Computed values

transition-state theory on rev-vdW-DF2//r²SCAN+rVV10 (no better than guessing on published processes) run on clean (100) face of TiN versus amorphous Si3N4 carrying 4.3 NH2 and 4.3 NH groups per square nanometer, initial uptake of tricarbonyl(2,3-dimethylbutadiene)ruthenium after the inhibitor acetylacetone (enol) (100 Pa; a full layer wherever it stays), precursor gas at 10 Pa (remark: this method missed its lab check on sticking probabilities; first steps on ideal surfaces, not a film's selectivity; one patch of a glass that a learned potential made; the slab has a lower form; this approach missed its lab check on selectivity; uptake on TiN(100) may be too low) finished: log₁₀(r(TiN(100))/r(Si3N4)), T = 150 °C = -32.8, log₁₀(r(TiN(100))/r(Si3N4)), T = 250 °C = -27.0, log₁₀(r(TiN(100))/r(Si3N4)), T = 350 °C = -23.0